CaAg2TiS4 (space group I-42m); r2SCAN; volume 24.3 A^3/atom
Hf4 P1 S5 (space group C2/m); r2SCAN; formation energy per atom -1.68 eV per atom
Am1 Ca2 O6 Sb1 (space group Pc); r2SCAN; effective hole mass along a direction 4° from the a axis 22 m_e; hole effective mass at 4 degrees from the direction perpendicular to the ab plane 36 m_e
Ag3AuSe3 (space group P-1); r2SCAN; DOS at E_F with SOC 0.44 per eV per atom